Sb4TeSe3I4 in P3m1
functional: r2SCAN+D3(BJ)
formation enthalpy: -0.4 eV/atom

intermetallic LuGa$_{2}$Al$_{2}$ in I4/mmm
functional: r2SCAN-L
formation enthalpy: -0.3 eV/atom

indium aluminum antimonide In$_{4}$Al$_{3}$Sb$_{7}$ in R3m, R3m configuration, 29% heteroatomic pairs
functional: PET-OMat-S (machine-learned potential)
formation enthalpy: -0.1 eV/atom

InGaAl4P2As4 in C2/m, #12
functional: DFT (PBEsol)
formation enthalpy: -0.2 eV/atom